First-principles data

- rhombohedral MgSiN2 (magnesium silicon nitride) (R-3m): CHGNet 0.3.0 (machine-learned potential) volume 8.6 Å3/atom
- rhombohedral LiInPI (R3m), at 1 GPa: PBE+D3(BJ) (remark: doubtful) harmonic mean of the directional hole effective masses 0.398 m₀
- tetragonal YGaN2 (P-4m2): PBE me* 0.22 m₀
- orthorhombic NiSi (nickel monosilicide) (Pmmn), -4.5% axial strain along [001] at fixed cross-section: r2SCAN mean nearest-neighbour distance 2.219 angstrom, minimum distance from Si to its nearest neighbors 2.219 angstrom, distance from Si to its farthest first-shell neighbor 2.598 angstrom